crystal & system & functional & remark & result \\
\hline
amorphous 1:3:2 indium-gallium-zinc oxide & O atom (bonded to 3 Ga; 3.86 Å from the defect) at interstitial H (charge -1; as H on metal; nearest metals In at 1.8 Å, Zn at 2.2 Å, Zn at 2.9 Å, Zn at 2.9 Å and Ga at 3.1 Å) & LAK on r2SCAN geometries & such values missed their lab check; a learned potential made the glass; usually not the lowest form at this charge; includes a lasting rearrangement of the glass & ¹⁷O quadrupolar coupling constant C_Q 4.40 MHz \\
a-InZnO (In:Zn = 1:3) & O atom (bonded to 1 In and 3 Zn at 1.98 to 2.20 Å), no defects, quench #2 & LAK on r2SCAN geometries & such values missed their lab check; a learned potential made the glass & ¹⁷O quadrupolar coupling constant C_Q -4.22 MHz \\
a-InZnO (In:Zn = 1:1) & O atom (bonded to 1 In and 3 Zn at 1.97 to 2.21 Å), no defects, quench #3 & LAK on r2SCAN geometries & such values missed their lab check; a learned potential made the glass & ¹⁷O quadrupolar coupling constant C_Q -1.58 MHz \\
amorphous InGaZnO4 (cooled at 270 K/ps) & O atom (bonded to 3 In and 1 Ga; 2.61 Å from the defect) at interstitial H (charge +1; as a hydroxyl; nearest metals Ga at 2.4 Å, Zn at 2.6 Å, Ga at 2.6 Å, In at 2.7 Å and In at 2.7 Å) & HSE06 on r2SCAN geometries & such values missed their lab check; a learned potential made the glass & ¹⁷O quadrupolar coupling constant C_Q -2.51 MHz \\
amorphous 1:1:2 indium-gallium-zinc oxide & O atom (bonded to 2 In and 3 Zn; to 2 In and 2 Zn without the defect; 3.08 Å from the defect) at an O vacancy holding one H (charge +1; as H on metal; the missing O was bonded to 1 In and 2 Zn; nearest metals Zn at 1.8 Å, In at 2.0 Å, Zn at 2.8 Å, Zn at 2.9 Å and Zn at 3.0 Å) & LAK on r2SCAN geometries & such values missed their lab check; a learned potential made the glass & ¹⁷O quadrupolar coupling constant C_Q 2.07 MHz \\
amorphous 4:2:3 indium-gallium-zinc oxide & O atom (bonded to 1 In and 2 Ga; 2.65 Å from the defect) at interstitial H (charge -1; as H on metal; nearest metals In at 1.8 Å, Ga at 2.3 Å, Ga at 2.7 Å, Zn at 2.8 Å and Zn at 3.0 Å) & LAK on r2SCAN geometries & such values missed their lab check; a learned potential made the glass; usually not the lowest form at this charge & ¹⁷O quadrupolar coupling constant C_Q 6.23 MHz \\
amorphous In-Ga-Zn oxide (In:Ga:Zn = 3:1:2) & O atom (bonded to 1 In and 3 Zn; 3.89 Å from the defect) at an O vacancy holding one H (charge +1; as H on metal; the missing O was bonded to 2 In and 1 Ga; nearest metals Ga at 1.8 Å, In at 2.2 Å, In at 2.4 Å, Ga at 3.4 Å and Zn at 3.5 Å) & HSE06 on r2SCAN geometries & such values missed their lab check; a learned potential made the glass; the sign means little, as η is near 1 & ¹⁷O quadrupolar coupling constant C_Q 2.90 MHz \\
a-InGaO (In:Ga = 1:2) & O atom (bonded to 1 In and 2 Ga; 3.18 Å from the defect) at an O vacancy holding one H (charge +1; as H on metal; the missing O was bonded to 4 In; nearest metals In at 2.1 Å, In at 2.2 Å, In at 2.3 Å, Ga at 3.3 Å and In at 3.6 Å) & r²SCAN & such values missed their lab check; a learned potential made the glass & ¹⁷O quadrupolar coupling constant C_Q 4.97 MHz; quadrupole asymmetry parameter η 0.27 \\
a-GaZnO (Ga:Zn = 1:5) & O atom (bonded to 1 Ga and 3 Zn; 2.80 Å from the defect) at an O vacancy (charge +2; the missing O was bonded to 4 Zn; nearest metals Zn at 2.3 Å, Zn at 2.7 Å, Zn at 2.8 Å, Zn at 3.4 Å and Zn at 3.7 Å) & HSE06 on r2SCAN geometries & such values missed their lab check; a learned potential made the glass & ¹⁷O quadrupolar coupling constant C_Q 2.81 MHz \\
amorphous In-Ga-Zn oxide (In:Ga:Zn = 1:1:4) & O atom (bonded to 4 Zn; to 1 In and 3 Zn without the defect; 3.36 Å from the defect) at interstitial H (charge -1; as a hydroxyl; nearest metals Zn at 2.5 Å, In at 2.5 Å, Zn at 2.6 Å, Zn at 2.6 Å and In at 2.7 Å) & HSE06 on r2SCAN geometries & such values missed their lab check; a learned potential made the glass; it may ionize in a larger cell; metals trap two of the electrons, and in HSE06 such forms are almost never as stable as charge +1; includes a lasting rearrangement of the glass & ¹⁷O quadrupolar coupling constant C_Q 3.63 MHz \\
amorphous In-Ga-Zn oxide (In:Ga:Zn = 2:1:1) & O atom (bonded to 2 In and 1 Ga; to 3 In and 1 Ga without the defect; 3.20 Å from the defect) at interstitial H (charge -1; as a hydroxyl; nearest metals Ga at 2.5 Å, Ga at 2.6 Å, In at 2.8 Å, Ga at 3.1 Å and Ga at 3.1 Å) & LAK on r2SCAN geometries & such values missed their lab check; a learned potential made the glass; it may ionize in a larger cell; metals trap two of the electrons, and in HSE06 such forms are almost never as stable as charge +1; includes a lasting rearrangement of the glass & ¹⁷O quadrupolar coupling constant C_Q 3.32 MHz \\
a-InGaO (In:Ga = 1:1) & O atom (bonded to 1 In and 2 Ga; 3.26 Å from the defect) at interstitial H (charge +1; as a hydroxyl; nearest metals Ga at 2.4 Å, In at 2.6 Å, Ga at 2.9 Å, In at 3.0 Å and In at 3.2 Å) & HSE06 on r2SCAN geometries & such values missed their lab check; a learned potential made the glass & ¹⁷O quadrupolar coupling constant C_Q 4.17 MHz \\
a-GaZnO (Ga:Zn = 5:1) & O atom (bonded to 3 Ga; 2.70 Å from the defect) at an O vacancy holding one H (charge +1; as H on metal; the missing O was bonded to 3 Ga; nearest metals Ga at 1.8 Å, Ga at 2.0 Å, Ga at 2.0 Å, Zn at 3.2 Å and Ga at 3.4 Å) & HSE06 on r2SCAN geometries & such values missed their lab check; a learned potential made the glass; includes a lasting rearrangement of the glass & ¹⁷O quadrupolar coupling constant C_Q 6.79 MHz \\
amorphous In-Ga-Zn oxide (In:Ga:Zn = 3:1:1) & O atom (bonded to 2 In, 1 Ga and 1 Zn; to 1 In, 1 Ga and 1 Zn without the defect; 2.74 Å from the defect) at an O vacancy (charge 0; the missing O was bonded to 2 In, 1 Ga and 1 Zn; nearest metals In at 1.4 Å, Ga at 1.7 Å, Zn at 2.5 Å, In at 2.5 Å and In at 3.7 Å) & HSE06 on r2SCAN geometries & such values missed their lab check; a learned potential made the glass; the sign means little, as η is near 1 & ¹⁷O quadrupolar coupling constant C_Q 4.02 MHz \\
amorphous 1:3:6 indium-gallium-zinc oxide & O atom (bonded to 1 Ga and 2 Zn at 1.80 to 1.90 Å), no defects, quench #3 & r2SCAN with semicore states & such values missed their lab check; a learned potential made the glass & ¹⁷O quadrupolar coupling constant C_Q 3.99 MHz \\
a-InGaO (In:Ga = 1:5) & O atom (bonded to 3 Ga; 2.88 Å from the defect) at an O vacancy (charge 0; the missing O was bonded to 1 In and 2 Ga; nearest metals In at 1.5 Å, Ga at 1.8 Å, Ga at 2.5 Å, Ga at 3.4 Å and Ga at 3.7 Å) & r²SCAN & such values missed their lab check; a learned potential made the glass & ¹⁷O quadrupolar coupling constant C_Q 5.60 MHz; quadrupole asymmetry parameter η 0.40 \\